We ran DFT-r2SCAN on Si-site Pt in 3C-silicon carbide (space group #216) (q = +1, 1 unpaired spin) (remark: rough, as its electronic state depends on the k-points; sensitive to a small gap between the defect's levels) and found that its smallest eigenvalue of the on-site force-constant matrix of Pt is 14.2 eV/Å², its intermediate principal on-site spring constant k_mid of platinum is 19.9 eV/Å² and its on-site force constant of Pt along the stiffest direction is 19.9 eV/Å².